{"compound": "4H-CSi", "system": "chlorine atom occupying a carbon lattice site neighboring hydrogen at an interstitial site, cubic-like C lattice site (k), N↑ − N↓ = 1 at charge +1 and 0 at charge 0 (moments in μB), local-minimum but not lowest-energy structure at charge 0", "method": "HSE06 hybrid DFT", "remark": "depends on the cell's size", "(+/0) defect level above the top of the valence band [eV]": 2.69, "donor ionization energy (+/0) [eV]": 0.45}
{"compound": "rock-salt PbSe", "space_group": "Fm-3m", "system": "Li on Pb's site", "method": "DD-RSH-CAM + a hydrogenic model with r²SCAN's band mass", "remark": "spin-orbit coupling matters here, and is left out; this method missed its lab check", "acceptor ionization energy (0/-) [eV]": 0.00, "(0/-) defect level below the bottom of the conduction band [eV]": 0.54}